Calculated properties

Crystal  Space group  Functional  Occupation n_5s per Te atom  Tellurium 5s band centre (filled states only, valence band top at zero) [eV]  Occupation n_5p per Te atom  Occupation n_3p per S atom  Sulfur 3p band centre (filled states only, valence band top at zero) [eV]
SrTeS3  P212121  r2SCAN+rVV10  1.8  -11.74  3.1  4.8  -2.34